At the r²SCAN level, NaSi₂N₃ in Cmc2₁ shows a r.m.s. amplitude of vibration of sodium parallel to the a axis at 298 K of 0.090 Å, an rms displacement of Na along the b axis at 298 K of 0.092 Å, a u_rms of Na along c at 298 K of 0.089 Å, a r.m.s. amplitude of vibration of silicon parallel to the a axis at 298 K of 0.051 Å, an rms displacement of Si along the b axis at 298 K of 0.052 Å and a u_rms of Si along c at 298 K of 0.050 Å.

According to r²SCAN+U, CsCoF3 in C2/m has a r.m.s. amplitude of vibration of fluorine parallel to the a axis at 298 K of 0.119 Å, an rms displacement of F along the b axis at 298 K of 0.120 Å and a u_rms of F along c at 298 K of 0.120 Å.

At the r²SCAN level, nadorite (PbSbO₂Cl) shows an ω_LO,max of 603 1/cm.

According to r²SCAN+rVV10, Ag2CuPTe4 in I-4 (at 300 K) has a percentage ratio of third-order to harmonic forces under classical thermal sampling of 26, a four-phonon share of heat-carrying phonon scattering in per cent of 25 and a wave-like tunneling share of κ_L in percent of 23.

At the r²SCAN level, Ti₄TaN₄ (titanium tantalum nitride) in I4/m shows a mean vibrational wavenumber of the Ti sublattice of 268 1/cm, a mean vibrational wavenumber of the Ta sublattice of 146 1/cm and a mean vibrational wavenumber of the N sublattice of 547 1/cm.

According to r²SCAN + spin-orbit coupling, p-type conduction in AgNO₃ in R3m has a 900 K Seebeck coefficient when doped to 1e+18 carriers per cubic centimeter of 861 μV/K, a 900 K Seebeck coefficient when doped to 1e+19 carriers per cubic centimeter of 662 μV/K, a 900 K Seebeck coefficient when doped to 1e+20 carriers per cubic centimeter of 464 μV/K and a 900 K Seebeck coefficient when doped to 1e+21 carriers per cubic centimeter of 267 μV/K.

According to r²SCAN+U, LaMnO₄ (lanthanum manganese oxide) in I4₁/amd has a u_rms of La along c at 298 K of 0.063 Å, a r.m.s. amplitude of thermal vibration of La transverse to the c-axis at T = 298 K of 0.094 Å, a u_rms of Mn along c at 298 K of 0.059 Å, a r.m.s. amplitude of thermal vibration of Mn transverse to the c-axis at T = 298 K of 0.092 Å, a u_rms of O along c at 298 K of 0.088 Å and a r.m.s. amplitude of thermal vibration of O transverse to the c-axis at T = 298 K of 0.121 Å.

At the r²SCAN+U level, SrCaCo(PO4)2 in P-1 shows a one-dimensional rms displacement of Sr atoms at 0 K of 0.043 Å, a one-dimensional rms displacement of Ca atoms at 0 K of 0.048 Å, a one-dimensional rms displacement of Co atoms at 0 K of 0.043 Å, a one-dimensional rms displacement of P atoms at 0 K of 0.041 Å and a one-dimensional rms displacement of O atoms at 0 K of 0.060 Å.

According to r²SCAN, ZnScCrS₄ (zinc scandium chromium sulfide) in Imma has a r.m.s. amplitude of vibration of chromium parallel to the a axis at 298 K of 0.079 Å, an rms displacement of Cr along the b axis at 298 K of 0.076 Å, a u_rms of Cr along c at 298 K of 0.078 Å, a r.m.s. amplitude of vibration of sulfur parallel to the a axis at 298 K of 0.085 Å, an rms displacement of S along the b axis at 298 K of 0.081 Å and a u_rms of S along c at 298 K of 0.084 Å.

At the r²SCAN level, GdFe₄B (gadolinium iron boride) in P6/mmm shows a u_rms of Gd along c at 298 K of 0.072 Å, a r.m.s. amplitude of thermal vibration of Gd transverse to the c-axis at T = 298 K of 0.069 Å, a u_rms of Fe along c at 298 K of 0.064 Å, a r.m.s. amplitude of thermal vibration of Fe transverse to the c-axis at T = 298 K of 0.066 Å, a u_rms of B along c at 298 K of 0.069 Å and a r.m.s. amplitude of thermal vibration of B transverse to the c-axis at T = 298 K of 0.078 Å.

At the r²SCAN+rVV10 level, SbAsSe₃ in Pnma shows a theoretical band gap of 0.66 eV.

According to r²SCAN, Ta4AlC3 in P63/mmc (remark: without LO-TO splitting) has an ω_max(Γ) of 678 1/cm. Measurements on it find a highest zone-centre phonon of 685 cm⁻¹ (α, highest Raman-active mode, E1g, Raman spectroscopy).

According to HSE06 + spin-orbit coupling, conduction electrons in clinopyroxene-type VLiO₃ (remark: The electrons are so heavy that they may hop rather than move in bands, which the calculation assumes) has a 900 K Seebeck coefficient when doped to 1e+18 carriers per cubic centimeter of -850 μV/K, a 900 K Seebeck coefficient when doped to 1e+19 carriers per cubic centimeter of -651 μV/K, a 900 K Seebeck coefficient when doped to 1e+20 carriers per cubic centimeter of -453 μV/K and a 900 K Seebeck coefficient when doped to 1e+21 carriers per cubic centimeter of -258 μV/K.

At the r²SCAN level, SiP2S6 in R3 (remark: signs depend on the cell's orientation) shows a nonlinear optical coefficient d22 of -15.9 pm/V, a nonlinear optical coefficient d33 of -5.84 pm/V, a nonlinear optical coefficient d31 of 0.44 pm/V and a nonlinear optical coefficient d11 of 0.35 pm/V.

According to r²SCAN, BaCuF₅ (barium copper fluoride) in Immm has a F_vib including zero-point energy at 50 K of 47 meV/atom, a F_vib including zero-point energy at 100 K of 44 meV/atom, a F_vib including zero-point energy at 200 K of 28 meV/atom, a F_vib including zero-point energy at 298 K of 3 meV/atom, a F_vib including zero-point energy at 600 K of -112 meV/atom and a F_vib including zero-point energy at 1000 K of -323 meV/atom.

At the r²SCAN + spin-orbit coupling level, conduction electrons in ordered Ge₀.₁₈₇₅Si₀.₈₁₂₅ in P1 (remark: The undoped crystal's own electrons and holes change the coefficient by 10 μV/K or more up to 10¹⁹ per cm³ at 900 K, and the second set's often at heavier doping and lower temperature too. Those values hang on the gap, and on giving electrons and holes the same relaxation time. r2SCAN usually makes a gap too narrow. HSE06 gives these bands a gap of 1.06 eV) shows a 900 K Seebeck coefficient when doped to 1e+18 carriers per cubic centimeter of -198 μV/K, a 900 K Seebeck coefficient when doped to 1e+19 carriers per cubic centimeter of -435 μV/K, a 900 K Seebeck coefficient when doped to 1e+20 carriers per cubic centimeter of -264 μV/K and a 900 K Seebeck coefficient when doped to 1e+21 carriers per cubic centimeter of -101 μV/K.